DFT results

| Compound | Space group | Method | Result |
|---|---|---|---|
| LiMgRhO4 | Imma, #74 | r2SCAN shifted to the HSE06 gap | static index of refraction (electronic only) 2.47; electronic dielectric constant 6.12; refractive index n (λ = 589 nm) 2.92; long-wavelength refractive-index anisotropy 0.601; birefringence (λ = 589 nm) 1.050; threshold energy for direct absorption of 1 per micrometer 2.07 eV |
| Ca3Ni2Cu2P4 | P-3m1, #164 | r²SCAN | average Bader charge of Ca 1.42 e; average Bader charge of Ni 0.12 e; average Bader charge of Cu -0.12 e; average Bader charge of P -1.06 e |